DFT results

BiInKH (space group No. 156)
functional: PBEsol
heat of formation: -0.22 eV per atom

Pd₃Si₄ (space group No. 166)
functional: PBEsol
mean density of states in a window of roughly ±0.2 eV centred on E_F: 0.326 states/eV per atom

ordered Ge₁.₅Si₁.₅N₄ (space group No. 146), [0001] axis strained by +3%, remaining dimensions unchanged
functional: GLLB-SC
calculated bandgap: 4.42 eV

C₃₀H₁₂S₄ (space group No. 2)
functional: r2SCAN+D3(BJ)
lowest zone-centre optic mode frequency (negative when imaginary): 20.70 cm-1

Mg3Nb2S8 (space group C2/m)
functional: r2SCAN
electron band mass: 2.05 mₑ

tungsten dioxide (space group No. 225)
functional: RPA@r2SCAN
remark: doubtful: it includes the strain energy of another functional's geometry
energy relative to the rutile phase: 349.7 meV per atom

AuSi₂ (space group No. 61)
functional: TM
remark: doubtful: it includes the strain energy of another functional's geometry
heat of formation: 0.09 eV per atom

SrPbGeSe4 (space group Ama2)
functional: MN12-SX
calculated min. direct gap: 2.224 eV
median optical transition energy: 4.931 eV

B5SbAs4 (space group R3m)
functional: GW (G₀W₀@r2SCAN)
calculated min. direct gap: 2.536 eV

BiEu₂Sb₂ (space group No. 71), uniaxial strain ∥ [010]: +2%
functional: PBEsol+U+SOC
calculated bandgap: 0.00 eV

NbMoCo8Al2 (space group P3m1)
functional: SevenNet-l3i5 (machine-learned potential)
heat of formation: -0.18 eV per atom

ordered CaMg₀.₅Zn₁.₅Ag₂ (space group No. 115)
functional: PET-MAD-S 1.6 (machine-learned potential)
heat of formation: -0.21 eV per atom

Ga6AlInAs7Sb (space group Cm), -1.5% uniaxial strain along [001]
functional: HSE06
calculated bandgap: 1.12 eV

IrY₃ (space group No. 63), at p = 8 GPa
functional: PBEsol
volume per atom: 23.2 Å³ per atom

In₅AgAuPd₅ (space group No. 8), +1% (100) biaxial strain, out-of-plane dimension fixed
functional: PBEsol
calculated bandgap: 0.00 eV

AgLi₃F₆ (space group No. 146)
functional: SevenNet-0 (machine-learned potential)
heat of formation: -2.12 eV per atom

GdCoC2 (space group Cc)
functional: SevenNet-l3i5 (machine-learned potential)
heat of formation: -0.41 eV per atom

GaAlBAs3 (space group Cm)
functional: GW (G₀W₀@r2SCAN)
calculated bandgap: 1.42 eV

In₂B₂Al₃As₇ (space group No. 160), -3% (0001) biaxial strain
functional: MVS
median optical transition energy: 5.149 eV

GaFe₄Co₈Si₃ (space group No. 221)
functional: SevenNet-0 (machine-learned potential)
remark: without LO-TO splitting
highest phonon wavenumber at q = 0 (without LO–TO splitting): 354 cm-1

SnIn₄Au₃ (space group No. 99)
functional: MACE-MPA-0 (machine-learned potential)
remark: doubtful: it relaxed to a cell whose proportions differ from the given one's by over 8%
heat of formation: -0.10 eV per atom

Nb₂TaSiC₄ (space group No. 156), ordered P3m1 structure with 10% unlike-atom pairs
functional: SevenNet-l3i5 (machine-learned potential)
volume per atom: 13.4 Å³ per atom

LaCsOTe (space group No. 160)
functional: PBEsol
calculated min. direct gap: 0.807 eV

ordered VAuAl₁.₅Ga₀.₅ (space group No. 69)
functional: r2SCAN
volume per atom: 14.9 Å³ per atom